First-principles data

Crystal; Space group; Case; Theory; Remark; Result; measured
Sc6ZnGeN8; P-42m; -; r2SCAN; -; "calculated largest energy gap near the Fermi level 2.164 eV; calculated E_gap (HOMO-LUMO) 2.164 eV"; -
CrB-type LaGa; Cmcm; (100) surface, 8.9 Å film; PBEsol; -; work function Φ 2.87 eV; -
In6Ga2P3As5; P1, triclinic; v_Ga⁰ (next to 1 As and 3 P), calculated in a cell of 32 atoms; LDA; -; calculated E_gap (HOMO-LUMO) 0.000 eV; -
Sc2Pt2In; P4/mbm, tetragonal; -; PET-OMat-S (machine-learned potential); -; "Voigt–Reuss–Hill shear modulus 38.86 GPa; Young's modulus (Voigt–Reuss–Hill average) 104.4 GPa; C11 165.2 GPa; C12 91.81 GPa; C13 89.90 GPa; C33 135.6 GPa"; -
epsilon-FeSi; P213; -; HSE06; -; "calculated largest energy gap near the Fermi level 1.479 eV; calculated E_gap (HOMO-LUMO) 1.479 eV"; band gap = 0.05 eV (B20 (ε))
TaNbMoP3; Amm2, orthorhombic; (010) slab, 9.8-Å-thick slab; HSE06; -; calculated energy band gap 0.00 eV; -
GaBiTe2; R-3m; (10-10) surface, 5.1 Å film; r2SCAN; -; CBM depth below vacuum 4.25 eV; -
Pd5AuCu2; I4/mmm, tetragonal; Ni_Cu, 1 out of 8; r2SCAN; -; "near-Fermi-level density of states (DOS, window half-width ≈ 0.4 eV) 0.855 states/eV per atom; electron spin polarization in an energy window around EF -9.36 %; maximum atom-resolved spin moment 1.173 Bohr magnetons"; -
ZrTiSe6; P-1, triclinic; -; r2SCAN+D3(BJ); -; volume per atom 22.8 Å^3/atom; -
Sr3Au4Al2; C2/m, monoclinic; (010) slab, 9.1-Å-thick slab; r2SCAN; -; "average distance from each atom to its closest neighbor 2.725 Å; extent of the slab's atomic coordinates along the surface normal 6.924 Å; separation of the closest pair of atoms 2.496 Å"; -
ferroelectric LiNbO3; R3c, rhombohedral; Ag_Li, 1 out of 8; PBEsol; -; substitutional energy 4.13 eV; -
Sr2CaBN3; P4/mmm, tetragonal; (110) slab, 7.8-Å-thick slab; rev-vdW-DF2; -; ionisation energy 3.00 eV; -
Bi6Te3S5; Cm, monoclinic; -; rev-vdW-DF2; -; near-Fermi-level density of states (DOS, window half-width ≈ 0.4 eV) 0.308 states/eV per atom; -
NiCuTe4; P2/m, monoclinic; -; LDA; -; near-Fermi-level density of states (DOS, window half-width ≈ 0.4 eV) 0.562 states/eV per atom; -
BaCaZnIn; F-43m, cubic; Na_Ca, 1 out of 8; PET-OMat-S (machine-learned potential); -; substitutional energy 0.69 eV; -
Fe5WSi4; P4/mmm, tetragonal; (110) slab, 5.8-Å-thick slab; MACE-MPA-0 (machine-learned potential); -; γ_surf 2.06 J/m²; -
MgNi2In; -; (10-10)-oriented film, thickness: approx. 11 Å, indexing: ordered cell, substitution: Ga for outermost In; PBEsol; -; work function Φ 4.55 eV; -
WMoTe4; Pmn21; -; r2SCAN+D3(BJ); -; E_f -0.20 eV atom⁻¹; -
RuCoCu2; P4/mmm, tetragonal; Pd_Ru, 1 out of 9; PBEsol; doubtful; total magnetic moment per cell 17.69 Bohr magnetons; -
ZrPd2Si2; Cmc21, orthorhombic; (010) slab, 11.2-Å-thick slab; r2SCAN; -; γ_surf 1.94 J/m²; -
D022 Pd3In; -; Sc_Pd (site 2 of 2), 1 out of 24; HSE06; -; near-Fermi-level density of states (DOS, window half-width ≈ 0.4 eV) 0.282 states/eV per atom; -
Ni5Ga2Sb; I4/mmm; (100) surface, 5.6 Å film; PBEsol; -; near-Fermi-level density of states (DOS, window half-width ≈ 0.2 eV) 0.757 states/eV per atom; -
Ga2AlB2As5; R3m, rhombohedral; -; HSEsol; -; "calculated lowest direct bandgap 0.906 eV; directionally averaged hole effective mass (harmonic mean) 0.203 m_0"; -
Ag2CuAl2; R3m, rhombohedral; v_Cu⁰, calculated in a cell of 35 atoms; r2SCAN; -; near-Fermi-level density of states (DOS, window half-width ≈ 0.4 eV) 0.296 states/eV per atom; -
MgPb2Sn2S5; R3m; As substituting for S (site 3 of 5), 1 in 15; r2SCAN; -; "unit cell dimension a 4.039 Å; lattice parameter c 51.28 Å; average distance from the impurity site to the 6 nearest atoms 2.829 Å; relative change in mean atomic volume 0.388 %"; -
In2AlGa13Sb16; Amm2; -; LAK; -; "calculated largest energy gap near the Fermi level 0.604 eV; calculated E_gap (HOMO-LUMO) 0.604 eV"; -
MgInAl; I4mm, tetragonal; In_Mg⁰, relative to the pure elements, supercell of 27 atoms; HSE06; doubtful: it includes the strain energy of another functional's geometry; formation energy E_f 0.29 eV; -
CsZnCdBO3Cl2; R3; -; PBEsol; -; "D_calc 3.333 g/cm3; average distance from each atom to its closest neighbor 1.970 Å; unit cell dimension a 5.138 Å; lattice parameter c 28.79 Å; average nearest-neighbor distance around Zn (CN = 3) 1.948 Å; average nearest-neighbor distance around Cd (CN = 3) 2.178 Å"; -
La2YGaN; P4/mmm, tetragonal; Ga_La⁰, calculated in a cell of 30 atoms; PBEsol; -; near-Fermi-level density of states (DOS, window half-width ≈ 0.4 eV) 0.617 states/eV per atom; -
Al5AsSb4; I-4, tetragonal; P_Sb, 1 out of 16; DD-r2SCANH; -; "calculated largest energy gap near the Fermi level 1.906 eV; calculated E_gap (HOMO-LUMO) 1.906 eV"; -
Ga2Se3; C2/m, monoclinic; two-dimensional crystal, N = 2 layers; HSE06+D3(BJ); -; CBM effective mass 0.20 m_0; -
Hf5Ir3; P63/mcm, hexagonal; Zr_Hf (8-fold site), 1 out of 20; MACE-MPA-0 (machine-learned potential); -; substitutional energy 0.22 eV; -